{"compound": "GeSSe", "system": "atomically thin sheet", "method": "RPBE+D3", "remark": "doubtful", "electron affinity [eV]": 5.41}
{"compound": "GaSe", "system": "atomically thin sheet, under an in-plane biaxial strain of +1.6%", "method": "HSE06@PBE", "electron affinity [eV]": 3.68}
{"compound": "GeSb2Te4", "system": "atomically thin sheet", "method": "GGA-PBEsol", "electron affinity [eV]": 4.13}
{"compound": "BiSbTe3", "system": "atomically thin sheet", "method": "HSE06@PBE", "electron affinity [eV]": 4.08}
{"compound": "InGaSSe", "system": "atomically thin sheet", "method": "HSEsol", "electron affinity [eV]": 4.15}
{"compound": "ZrTiSn2S8", "system": "atomically thin sheet, under an in-plane biaxial strain of +3%", "method": "GGA-PBEsol", "electron affinity [eV]": 5.88}
{"compound": "Mg2SnBr6", "system": "atomically thin sheet, under an in-plane biaxial strain of +1.6%", "method": "GGA-PBE", "electron affinity [eV]": 3.39}
{"compound": "BiSbS3", "system": "atomically thin sheet", "method": "GGA-PBEsol", "remark": "doubtful", "electron affinity [eV]": 5.26}
{"compound": "As2S3", "system": "atomically thin sheet, uniaxial strain ε_yy = +2%, y in-plane and ⊥ shortest lattice vector", "method": "PBE+D3(BJ)", "electron affinity [eV]": 3.42}
{"compound": "TiSn2S3Se3", "system": "atomically thin sheet", "method": "r²SCAN", "remark": "doubtful", "electron affinity [eV]": 6.01}
{"compound": "WMo2S4TeSe", "system": "sheet, -3% biaxial strain in its plane", "method": "GGA-PBE", "remark": "doubtful", "electron affinity [eV]": 3.42}
{"compound": "W2S3Se", "system": "sheet", "method": "GGA-PBEsol", "remark": "doubtful", "electron affinity [eV]": 3.51}
{"compound": "Sn2TiS6", "system": "atomically thin sheet", "method": "GGA-PBEsol", "electron affinity [eV]": 6.27}
{"compound": "Ga6Se5S", "system": "atomically thin sheet", "method": "HSE06@PBE", "remark": "doubtful", "electron affinity [eV]": 3.68}
{"compound": "ordered PbS0.5Se0.5", "system": "atomically thin sheet, uniaxial strain ε_yy = +1%, y in-plane and ⊥ shortest lattice vector", "method": "GGA-PBEsol", "remark": "doubtful", "electron affinity [eV]": 3.13}
{"compound": "GeSnS2Se2", "system": "atomically thin sheet", "method": "LDA", "electron affinity [eV]": 5.71}
{"compound": "CdSeMoO6", "system": "atomically thin sheet, under an in-plane biaxial strain of +1.5%", "method": "LDA", "electron affinity [eV]": 5.48}
{"compound": "Hf2ZrS6", "system": "atomically thin sheet, under an in-plane biaxial strain of +0.75%", "method": "GGA-PBEsol", "electron affinity [eV]": 5.24}
{"compound": "GaTe", "system": "atomically thin sheet, under an in-plane biaxial strain of +0.75%", "method": "GGA-PBEsol", "electron affinity [eV]": 3.85}
{"compound": "NiV2O6", "system": "atomically thin sheet", "method": "GGA-PBEsol", "electron affinity [eV]": 5.35}
{"compound": "TiTe2", "system": "atomically thin sheet", "method": "MS2", "electron affinity [eV]": 5.18}
{"compound": "PbSn3O4", "system": "atomically thin sheet", "method": "GGA-PBE", "remark": "doubtful", "electron affinity [eV]": 2.09}
{"compound": "ordered InSe0.5S0.5", "system": "atomically thin sheet", "method": "HSE06@PBE", "remark": "doubtful", "electron affinity [eV]": 4.36}
{"compound": "Al4TeSeS2", "system": "atomically thin sheet", "method": "LDA", "remark": "doubtful", "electron affinity [eV]": 4.17}
{"compound": "BiInSeTe2", "system": "atomically thin sheet", "method": "r2SCAN+D3(BJ)", "remark": "doubtful", "electron affinity [eV]": 4.38}
{"compound": "Bi2Se3", "system": "atomically thin sheet", "method": "PBE+D3(BJ)", "electron affinity [eV]": 4.98}
{"compound": "Sn4S5Se3", "system": "sheet, -0.5% uniaxial strain in its plane, at right angles to a shortest lattice vector", "method": "HSEsol", "remark": "doubtful", "electron affinity [eV]": 4.92}
{"compound": "ZrSSe", "system": "atomically thin sheet", "method": "WC", "remark": "doubtful", "electron affinity [eV]": 5.03}
{"compound": "Mo4S6TeSe", "system": "sheet", "method": "GGA-PBE", "remark": "doubtful", "electron affinity [eV]": 4.34}
{"compound": "NiClI", "system": "atomically thin sheet, under an in-plane biaxial strain of +0.5%", "method": "vdW-DF2", "remark": "doubtful", "electron affinity [eV]": 6.19}
{"compound": "GeSb2S4", "system": "atomically thin sheet, under an in-plane biaxial strain of +0.5%", "method": "r²SCAN", "remark": "doubtful", "electron affinity [eV]": 4.87}
{"compound": "MoTe2", "system": "atomically thin sheet", "method": "WC", "electron affinity [eV]": 3.73}